Calculated properties

low-density non-crystalline InGaZnO4 (mass density 5.24 g/cm³), Zn atom (neighbours O at 1.85, 1.86 and 2.00 Å; nearest metal Ga at 2.72 Å; 4.1 Å from the defect) at an O vacancy (charge +1; the missing O was bonded to 1 In, 1 Ga and 1 Zn; nearest metals In at 1.8 Å, Zn at 2.1 Å, Ga at 2.8 Å, In at 3.0 Å and Ga at 3.3 Å) by DFT (r2SCAN) (remark: a learned potential made the glass; this form is never the stable one in HSE06) => s-projected atomic spin population (PAW sphere) 0.005 electrons, p-orbital spin population in the atom's PAW sphere 0.003 electrons, on-site d spin population (PAW sphere) 0.000 electrons
amorphous In-Ga-Zn-O (In:Ga:Zn = 5:1:6), H atom (neighbours Zn at 1.77 Å (which has 3 O), Zn at 1.78 Å (5 O), Zn at 1.80 Å (5 O); nearest O at 2.40 and 2.46 Å) at interstitial H (charge 0; as H on metal; nearest metals Zn at 1.8 Å, Zn at 1.8 Å, Zn at 1.8 Å, In at 2.9 Å and Zn at 3.3 Å) by HSE06 on r2SCAN geometries (remark: a learned potential made the glass; the structure isn't a minimum in HSE06; this form is never the stable one in HSE06) => s-projected atomic spin population (PAW sphere) 0.147 electrons
amorphous Ga-Zn oxide (Ga:Zn = 5:1), Ga atom (neighbours O at 1.86, 1.91, 1.93, 1.99 and 2.18 Å; nearest metal Ga at 3.01 Å; 4.44 Å from the defect) at an O vacancy (charge +1; the missing O was bonded to 3 Ga; nearest metals Ga at 1.7 Å, Ga at 1.9 Å, Ga at 2.1 Å, Ga at 2.8 Å and Zn at 3.1 Å) by DFT (r2SCAN) (remark: a learned potential made the glass; this form is never the stable one in HSE06) => s-projected atomic spin population (PAW sphere) 0.004 electrons, p-orbital spin population in the atom's PAW sphere 0.003 electrons, on-site d spin population (PAW sphere) 0.001 electrons
amorphous In-Ga-Zn oxide (In:Ga:Zn = 1:3:6), Zn atom (neighbours O at 1.93, 1.94, 2.00 and 2.01 Å; nearest metal Zn at 2.95 Å; 4.66 Å from the defect) at an O vacancy (charge +1; the missing O was bonded to 1 Ga and 3 Zn; nearest metals Zn at 1.7 Å, Zn at 2.0 Å, Zn at 2.6 Å, Ga at 2.7 Å and Ga at 3.4 Å) by HSE06 on r2SCAN geometries (remark: a learned potential made the glass; this form is never the stable one in HSE06) => s-projected atomic spin population (PAW sphere) 0.001 electrons, p-orbital spin population in the atom's PAW sphere 0.001 electrons, on-site d spin population (PAW sphere) 0.001 electrons
amorphous In-Ga-Zn-O (In:Ga:Zn = 1:3:2), In atom (neighbours O at 2.09, 2.10, 2.12, 2.20 and 2.33 Å; nearest metal Zn at 2.90 Å; 4.74 Å from the defect) at an O vacancy (charge +1; the missing O was bonded to 2 Ga and 1 Zn; nearest metals Ga at 1.6 Å, Zn at 1.9 Å, Ga at 2.5 Å, Ga at 3.0 Å and In at 3.5 Å) by DFT (r2SCAN) (remark: a learned potential made the glass; it may ionize in a larger cell; this form is never the stable one in HSE06) => s-projected atomic spin population (PAW sphere) 0.012 electrons, p-orbital spin population in the atom's PAW sphere 0.004 electrons, on-site d spin population (PAW sphere) 0.001 electrons
amorphous Ga2O3, Ga atom (neighbours O at 1.86, 1.87, 1.91 and 1.92 Å; nearest metal Ga at 2.78 Å; 1.9 Å from the defect) at an O vacancy (charge +1; the missing O was bonded to 3 Ga; nearest metals Ga at 1.7 Å, Ga at 1.9 Å, Ga at 2.1 Å, Ga at 3.0 Å and Ga at 3.5 Å) by HSE06 on r2SCAN geometries (remark: a learned potential made the glass; this form is never the stable one in HSE06) => s-projected atomic spin population (PAW sphere) 0.016 electrons, p-orbital spin population in the atom's PAW sphere 0.020 electrons, on-site d spin population (PAW sphere) 0.011 electrons
amorphous In-Ga-Zn-O (In:Ga:Zn = 5:1:3), H atom (neighbours Zn at 1.69 Å (which has 4 O), In at 2.20 Å (5 O); nearest O at 2.42 and 2.42 Å) with the most spin in its sphere at interstitial H (charge 0; as H on metal; nearest metals Zn at 1.7 Å, In at 2.2 Å, Zn at 2.6 Å, Ga at 3.0 Å and Ga at 3.2 Å) by DFT (r2SCAN) (remark: a learned potential made the glass; the structure isn't a minimum in HSE06; this form is never the stable one in HSE06) => s-projected atomic spin population (PAW sphere) 0.222 electrons
amorphous In-Ga-Zn-O (In:Ga:Zn = 1:4:1), Ga atom (neighbours O at 1.83, 1.85, 1.85 and 1.86 Å; nearest metal Ga at 3.12 Å; 4.41 Å from the defect) at an O vacancy (charge +1; the missing O was bonded to 1 In and 2 Ga; nearest metals Ga at 1.7 Å, Ga at 2.2 Å, In at 2.5 Å, Ga at 3.1 Å and Ga at 3.4 Å) by HSE06 on r2SCAN geometries (remark: a learned potential made the glass; this form is never the stable one in HSE06) => s-projected atomic spin population (PAW sphere) 0.003 electrons, p-orbital spin population in the atom's PAW sphere 0.004 electrons, on-site d spin population (PAW sphere) 0.001 electrons
amorphous In-Ga-Zn-O (In:Ga:Zn = 1:1:4), In atom (neighbours O at 2.00, 2.09, 2.10 and 2.11 Å; nearest metal Zn at 3.15 Å; 2.5 Å from the defect) at an O vacancy (charge +1; the missing O was bonded to 1 In, 1 Ga and 2 Zn; nearest metals Ga at 1.8 Å, Zn at 2.2 Å, In at 2.5 Å, Zn at 2.6 Å and Zn at 3.2 Å) by LAK on r2SCAN geometries (remark: a learned potential made the glass; this form is never the stable one in HSE06) => s-projected atomic spin population (PAW sphere) 0.000 electrons, p-orbital spin population in the atom's PAW sphere -0.001 electrons, on-site d spin population (PAW sphere) 0.002 electrons
amorphous In-Ga-Zn-O (In:Ga:Zn = 3:2:1), O atom (neighbours Ga at 1.89 Å (which has 4 O), Zn at 2.12 Å (4 O), In at 2.12 Å (5 O), In at 2.20 Å (5 O); 2.66 Å from the defect) at interstitial H (charge 0; as H on metal; nearest metals Zn at 1.7 Å, Ga at 2.5 Å, In at 2.8 Å, Ga at 2.9 Å and In at 2.9 Å) by LAK on r2SCAN geometries (remark: a learned potential made the glass; this form is never the stable one in HSE06) => s-projected atomic spin population (PAW sphere) 0.002 electrons, p-orbital spin population in the atom's PAW sphere 0.042 electrons
amorphous In-Ga-O with In:Ga = 3:1, In atom (neighbours O at 2.11, 2.13, 2.24, 2.43, 2.63 and 2.63 Å; nearest metal Ga at 2.96 Å; 1.92 Å from the defect) with the most spin in its sphere at an O vacancy (charge +1; the missing O was bonded to 3 In and 1 Ga; nearest metals Ga at 1.7 Å, In at 1.9 Å, In at 2.4 Å, In at 3.2 Å and Ga at 3.4 Å) by DFT (r2SCAN) (remark: a learned potential made the glass; it may ionize in a larger cell; this form is never the stable one in HSE06) => s-projected atomic spin population (PAW sphere) 0.090 electrons, p-orbital spin population in the atom's PAW sphere 0.056 electrons, on-site d spin population (PAW sphere) 0.005 electrons
amorphous In-Ga-O with In:Ga = 1:2, O atom (neighbours Ga at 1.89 Å (which has 4 O), Ga at 1.95 Å (3 O), In at 2.16 Å (5 O), In at 2.28 Å (7 O); 3.01 Å from the defect) at an O vacancy holding one H (charge 0; as H on metal; the missing O was bonded to 2 Ga; nearest metals Ga at 1.6 Å, Ga at 1.9 Å, Ga at 2.6 Å, In at 3.2 Å and Ga at 3.5 Å) by DFT (r2SCAN) (remark: a learned potential made the glass; it may ionize in a larger cell; this form is never the stable one in HSE06) => s-projected atomic spin population (PAW sphere) 0.007 electrons, p-orbital spin population in the atom's PAW sphere 0.030 electrons
amorphous In-Zn-O with In:Zn = 1:3, O atom (neighbours Zn at 1.94 Å (which has 4 O), Zn at 1.98 Å (4 O), Zn at 2.08 Å (4 O), In at 2.13 Å (3 O); 4.25 Å from the defect) at an O vacancy holding one H (charge 0; as H on metal; the missing O was bonded to 2 In and 2 Zn; nearest metals Zn at 2.0 Å, In at 2.1 Å, In at 2.4 Å, Zn at 3.0 Å and Zn at 3.1 Å) by DFT (r2SCAN) (remark: a learned potential made the glass; this form is never the stable one in HSE06) => s-projected atomic spin population (PAW sphere) 0.004 electrons, p-orbital spin population in the atom's PAW sphere 0.062 electrons
amorphous In-Zn oxide (In:Zn = 1:1), In atom (neighbours O at 2.12, 2.12, 2.16, 2.17 and 2.19 Å; nearest metal Zn at 2.99 Å; 4.8 Å from the defect) at an O vacancy (charge +1; the missing O was bonded to 3 In and 1 Zn; nearest metals Zn at 1.8 Å, In at 2.1 Å, In at 2.1 Å, In at 2.9 Å and In at 3.1 Å) by LAK on r2SCAN geometries (remark: a learned potential made the glass; it may ionize in a larger cell; this form is never the stable one in HSE06) => s-projected atomic spin population (PAW sphere) 0.002 electrons, p-orbital spin population in the atom's PAW sphere 0.001 electrons, on-site d spin population (PAW sphere) 0.000 electrons
amorphous In-Ga-Zn-O (In:Ga:Zn = 1:2:1), H atom (no metal; nearest O at 2.42 and 2.93 Å; H at 0.748 Å) at an O vacancy holding two H (charge +1; as H2; the missing O was bonded to 1 In, 1 Ga and 1 Zn; nearest metals Ga at 2.0 Å, Zn at 2.0 Å, In at 2.9 Å, Ga at 3.1 Å and Ga at 3.2 Å) by HSE06 on r2SCAN geometries (remark: a learned potential made the glass; this form is never the stable one in HSE06) => s-projected atomic spin population (PAW sphere) 0.001 electrons
amorphous Ga-Zn-O with Ga:Zn = 1:5, O atom (neighbours Ga at 1.84 Å (which has 3 O), Ga at 1.85 Å (4 O), Zn at 1.99 Å (4 O), Zn at 2.47 Å (5 O); 2.96 Å from the defect) at an O vacancy (charge +1; the missing O was bonded to 2 Ga and 1 Zn; nearest metals Ga at 1.6 Å, Ga at 1.9 Å, Zn at 2.2 Å, Zn at 3.0 Å and Zn at 3.4 Å) by LAK on r2SCAN geometries (remark: a learned potential made the glass; the structure isn't a minimum in HSE06; this form is never the stable one in HSE06) => s-projected atomic spin population (PAW sphere) 0.003 electrons, p-orbital spin population in the atom's PAW sphere 0.053 electrons
amorphous In-Ga-Zn-O (In:Ga:Zn = 2:1:1), O atom (neighbours Ga at 1.90 Å (which has 4 O), In at 2.11 Å (4 O), In at 2.17 Å (5 O); 2.44 Å from the defect) at an O vacancy (charge +1; the missing O was bonded to 3 In and 1 Zn; nearest metals In at 2.1 Å, Zn at 2.2 Å, In at 2.3 Å, In at 2.5 Å and Ga at 3.3 Å) by LAK on r2SCAN geometries (remark: a learned potential made the glass; it may ionize in a larger cell; this form is never the stable one in HSE06) => s-projected atomic spin population (PAW sphere) 0.010 electrons, p-orbital spin population in the atom's PAW sphere 0.028 electrons
amorphous In-Ga-O with In:Ga = 1:5, Ga atom (neighbours O at 1.82, 1.86 and 1.95 Å; nearest metal Ga at 2.79 Å; 1.83 Å from the defect) with the most spin in its sphere at an O vacancy (charge +1; the missing O was bonded to 3 Ga; nearest metals Ga at 1.8 Å, Ga at 2.2 Å, Ga at 2.2 Å, Ga at 2.7 Å and Ga at 3.4 Å) by HSE06 on r2SCAN geometries (remark: a learned potential made the glass; this form is never the stable one in HSE06) => s-projected atomic spin population (PAW sphere) 0.165 electrons, p-orbital spin population in the atom's PAW sphere 0.120 electrons, on-site d spin population (PAW sphere) 0.004 electrons
amorphous In-Zn oxide (In:Zn = 1:5), Zn atom (neighbours O at 1.88 and 1.89 Å; nearest metal Zn at 2.48 Å; 2.3 Å from the defect) with the most spin in its sphere at an O vacancy (charge +1; the missing O was bonded to 1 In and 3 Zn; nearest metals Zn at 1.7 Å, Zn at 2.3 Å, Zn at 2.4 Å, In at 2.6 Å and Zn at 3.3 Å) by LAK on r2SCAN geometries (remark: a learned potential made the glass; this form is never the stable one in HSE06) => s-projected atomic spin population (PAW sphere) 0.077 electrons, p-orbital spin population in the atom's PAW sphere 0.065 electrons, on-site d spin population (PAW sphere) 0.005 electrons
amorphous In-Zn-O with In:Zn = 1:2, In atom (neighbours O at 2.13, 2.14, 2.16, 2.24, 2.28 and 2.29 Å; nearest metal Zn at 3.02 Å; 4.77 Å from the defect) at interstitial H (charge 0; as H on metal; nearest metals Zn at 1.7 Å, Zn at 1.8 Å, Zn at 2.5 Å, Zn at 3.1 Å and In at 3.3 Å) by DFT (r2SCAN) (remark: a learned potential made the glass; the structure isn't a minimum in HSE06; this form is never the stable one in HSE06) => s-projected atomic spin population (PAW sphere) -0.002 electrons, p-orbital spin population in the atom's PAW sphere -0.001 electrons, on-site d spin population (PAW sphere) 0.002 electrons
amorphous Ga-Zn-O with Ga:Zn = 1:1, Zn atom (neighbours O at 1.98, 2.01 and 2.09 Å; nearest metal Zn at 2.73 Å; 1.57 Å from the defect) with the most spin in its sphere at an O vacancy (charge +1; the missing O was bonded to 1 Ga and 2 Zn; nearest metals Zn at 1.6 Å, Zn at 2.0 Å, Ga at 2.8 Å, Ga at 3.2 Å and Ga at 3.4 Å) by DFT (r2SCAN) (remark: a learned potential made the glass; this form is never the stable one in HSE06) => s-projected atomic spin population (PAW sphere) 0.135 electrons, p-orbital spin population in the atom's PAW sphere 0.073 electrons, on-site d spin population (PAW sphere) -0.008 electrons
amorphous In-Ga-Zn-O (In:Ga:Zn = 4:1:1), In atom (neighbours O at 2.11, 2.14, 2.17, 2.26, 2.28 and 2.61 Å; nearest metal In at 3.22 Å; 4.19 Å from the defect) at an O vacancy (charge +1; the missing O was bonded to 4 In; nearest metals In at 2.2 Å, In at 2.2 Å, In at 2.3 Å, In at 2.7 Å and In at 3.8 Å) by DFT (r2SCAN) (remark: a learned potential made the glass; it may ionize in a larger cell; this form is never the stable one in HSE06) => s-projected atomic spin population (PAW sphere) 0.007 electrons, p-orbital spin population in the atom's PAW sphere 0.000 electrons, on-site d spin population (PAW sphere) 0.001 electrons
amorphous In-Ga-Zn oxide (In:Ga:Zn = 4:2:3), Zn atom (neighbours O at 1.92, 1.96, 1.99 and 2.02 Å; nearest metal Ga at 3.07 Å; 2.33 Å from the defect) at an O vacancy (charge +1; the missing O was bonded to 1 In, 1 Ga and 1 Zn; nearest metals Ga at 1.9 Å, Zn at 2.3 Å, In at 2.6 Å, Zn at 3.0 Å and In at 3.5 Å) by DFT (r2SCAN) (remark: a learned potential made the glass; it may ionize in a larger cell; this form is never the stable one in HSE06) => s-projected atomic spin population (PAW sphere) -0.001 electrons, p-orbital spin population in the atom's PAW sphere 0.003 electrons, on-site d spin population (PAW sphere) 0.010 electrons
amorphous In-Ga-Zn-O (In:Ga:Zn = 2:3:1), Ga atom (neighbours O at 1.82, 1.84 and 1.87 Å; nearest metal Zn at 3.10 Å; 1.91 Å from the defect) with the most spin in its sphere at an O vacancy (charge +1; the missing O was bonded to 2 In and 2 Ga; nearest metals Ga at 1.9 Å, In at 2.3 Å, Ga at 2.5 Å, In at 2.8 Å and In at 3.6 Å) by DFT (r2SCAN) (remark: a learned potential made the glass; it may ionize in a larger cell; this form is never the stable one in HSE06) => s-projected atomic spin population (PAW sphere) 0.091 electrons, p-orbital spin population in the atom's PAW sphere 0.100 electrons, on-site d spin population (PAW sphere) 0.005 electrons
amorphous In-Ga-Zn-O (In:Ga:Zn = 3:1:1), In atom (neighbours O at 2.11, 2.12, 2.15, 2.18 and 2.24 Å; nearest metal Ga at 3.00 Å; 2.11 Å from the defect) at an O vacancy (charge +1; the missing O was bonded to 3 In; nearest metals In at 2.0 Å, In at 2.1 Å, In at 2.3 Å, In at 3.3 Å and Ga at 3.6 Å) by DFT (r2SCAN) (remark: a learned potential made the glass; it may ionize in a larger cell; this form is never the stable one in HSE06) => s-projected atomic spin population (PAW sphere) 0.036 electrons, p-orbital spin population in the atom's PAW sphere 0.026 electrons, on-site d spin population (PAW sphere) 0.008 electrons
amorphous In-Ga-Zn-O (In:Ga:Zn = 3:1:2), In atom (neighbours O at 2.12, 2.17, 2.18, 2.22, 2.29 and 2.56 Å; nearest metal Zn at 3.09 Å; 3.07 Å from the defect) at interstitial H (charge 0; as H on metal; nearest metals In at 2.4 Å, Zn at 2.7 Å, Zn at 2.8 Å, Zn at 3.0 Å and In at 3.1 Å) by HSE06 on r2SCAN geometries (remark: a learned potential made the glass; the structure isn't a minimum in HSE06; this form is never the stable one in HSE06) => s-projected atomic spin population (PAW sphere) -0.001 electrons, p-orbital spin population in the atom's PAW sphere -0.001 electrons, on-site d spin population (PAW sphere) 0.000 electrons